Computed values

We ran rev-vdW-DF2//r2SCAN+rVV10 on the removal of one surface atom as SiCl4(g) on Si(110), with one H on each top Si atom, after replacing 9.6 H per nm² by Cl (1.25 nm² cell) (remark: not checked against measurements; an upper bound) and found that its E_rem, lowest value among the sites found, any ligands sourced from the surface is 2.68 eV.

We ran r2SCAN+rVV10 on ZnMe2 adsorbed on α-cristobalite SiO2(101) with 4.9 single silanols per nm² (coverage 0.61 × 10¹⁴ cm⁻², molecular state) (remark: this method missed its lab check) and found that its adsorption energy (negative if bound) is -0.57 eV.

When a C atom (bonded to 3 H and C; one of 2 alike) of intact adsorbed AlMe2(OiPr) on half-monolayer (2×1) phase of O in triply coordinated sites on Mo(110) (adsorbed at an areal density of 0.89/nm²) is calculated with PBEsol ΔSCF on r2SCAN+rVV10 geometries (remark: not checked against measurements; at best metastable, as a reacted form is lower), the core-level C 1s binding-energy shift (relative to C bonded to 3 H and C in gaseous AlMe2(OiPr), after adding the adsorbate-free surface's work function) is -0.73 eV.

We ran rev-vdW-DF2 on the reaction AlH2(EtCp)* → AlH2* + (EtCp)* on Al-terminated RuAl(100) (remark: this method puts whole depositions too far uphill) and found that its reaction energy with each species adsorbed separately is 0.19 eV.